Computed values

Compound	Case	Theory	Remark	Result
silicon dangling bond back-bonded to three oxygen atoms near the interface of SiO2 with Si0.75Ge0.25(110) coherently strained to Si	4.3 Å into the amorphous SiO2 from interface 2, total charge 0, reaction: Si• + NH3 → Si-NH2 + H	r2SCAN meta-GGA	one path at one site in one model; the bonds that change differ from those named; an end point may not be fully relaxed; not checked against measurements	energy of the transition state relative to the neutral dangling bond alone and NH3 in the gas 0.10 eV
one Cu atom on free-standing monolayer 1T-PtSe2 with one Se vacancy in the upper face	-	r2SCAN+rVV10	this method missed its lab check; the highest hop lies on one face, not in the crossing	energy relative to the free atom (at the transition state for passing through) -2.07 eV; energy relative to bulk Cu (at the transition state for passing through) 2.07 eV; energy relative to an adatom on the pristine sheet (at the transition state for passing through) 0.05 eV